Simulation summary

| Crystal | System | Theory | Remark | Solute contribution to the specific grain boundary resistance [fΩ m²] | AR [fΩ m²] | Mean electron reflection probability [%] | G/A (Landauer) [×10¹⁵ S/m²] |
|---|---|---|---|---|---|---|---|
| Mo-decorated Σ5(001) twist GB in fcc-Rh | substitutional at Rh site, 1.38 solute atoms/nm² | r²SCAN + Landauer transport | this method missed its lab check on pure metals' clean boundaries; may not be converged | 0.039 | 0.437 | 51.0 | 1.166 |
| S at the Σ3 (111)[1-10] symmetric tilt grain boundary in bcc W | interstitial, 2.87 solute atoms per nm² | LAK + Landauer transport | the same calculation in r2SCAN missed its lab check on pure metals' clean boundaries; the functionals differ widely on the added resistance; may not be converged | -0.2 | 1.47 | 52.0 | 0.3534 |
| Co at the Σ17 (410)[001] symmetric tilt grain boundary in fcc Cu | substitutional at Cu site, 1.26 solute atoms/nm² | LDA + Landauer transport | the same calculation in r2SCAN missed its lab check on pure metals' clean boundaries; the functionals differ widely on the added resistance; what a magnetic solute adds depends strongly on the functional; may not be converged | 0.112 | 0.237 | 21.2 | 0.8967 |
| W on the Ru site at the Σ3 (111)[1-10] symmetric tilt grain boundary of CsCl-type RuAl | 1.62 at/nm² of solute | LAK + Landauer transport | the same calculation in r2SCAN missed its lab check on pure metals' clean boundaries; may not be converged | 0.13 | 1.66 | 69.7 | 0.4195 |
| C at the Σ3 (111)[1-10] symmetric tilt grain boundary (coherent twin) in fcc Ir | interstitial, 3.12 solute atoms per nm² | LAK + Landauer transport | the same calculation in r2SCAN missed its lab check on pure metals' clean boundaries; the solute hardly binds there; the solute's site lies off the boundary plane; may not be converged | 0.0977 | 0.197 | 26.8 | 1.361 |